| Compound | Case | Theory | Remark | 0 K thermochemical threshold energy [eV] |
|---|---|---|---|---|
| gas-phase dissociative electron attachment e⁻ + AuMe(PMe3) → Au(PMe3)⁻ (as loosely held pieces) + CH3 | - | PBE0-D3(BJ)//ωB97X-D3(BJ) | not checked against measurements | 2.12 |
| gas-phase dissociative ionization e⁻ + CH3CO → CMe⁺ + O + 2 e⁻ | parent molecule: acetyl radical | PBE0-D3(BJ)//ωB97X-D3(BJ) | not checked against measurements | 16.44 |
| the gas-phase dissociative electron attachment e⁻ + SiMe2(OSiH3) → SiMe2 + SiH3O⁻ | - | B2GP-PLYP-D3(BJ)//ωB97X-D3(BJ) | not checked against measurements | 1.47 |
| gas-phase dissociative ionization e⁻ + SiF(NMe2)3 → Si(NMe2)3⁺ + F + 2 e⁻ | - | PBE0-D3(BJ)//ωB97X-D3(BJ) | not checked against measurements | 11.73 |
| the gas-phase ion-pair formation e⁻ + ZnMe(CF3) → Zn(CF3)⁻ + CH3⁺ + e⁻ | - | CCSD(T)//ωB97X-D3(BJ) | not checked against measurements | 11.26 |
| the gas-phase dissociative ionization e⁻ + B(vinyl) → B⁺ + C2H3 + 2 e⁻ | - | r²SCAN-D4//ωB97X-D3(BJ) | not checked against measurements | 12.79 |
| the gas-phase dissociative ionization e⁻ + NbO2(OH) → NbO2⁺ + OH + 2 e⁻ | - | r²SCAN-D4//ωB97X-D3(BJ) | not checked against measurements | 12.74 |
| gas-phase ion-pair formation e⁻ + AlCl2(hfac) → AlCl(hfac)⁺ + Cl⁻ + e⁻ | hfac: hexafluoroacetylacetonato | PBE0-D3(BJ)//ωB97X-D3(BJ) | not checked against measurements | 8.29 |